First-principles data

AlSrSiN3 [P21, monoclinic] by r²SCAN → volume 12.2 Å³/atom
Al3Cd3Sb3S2O [Cm, monoclinic] by HSE → energy of mixing from CdAlSbS and CdAlSbO in the R3m structure 4.102 meV/atom
calcium zinc silicide (CaZnSi3) [I4mm, tetragonal] by N12 → calculated band gap 0.00 eV
Mg3Zn3S5Se [P3m1] by GGA-PBEsol → hole mass (harmonic mean over directions) 0.421 m_e, shear modulus (Hill average) 22.74 GPa, Young's modulus (Hill average) 61.03 GPa, elastic constant C11 98.28 GPa, elastic constant C12 51.52 GPa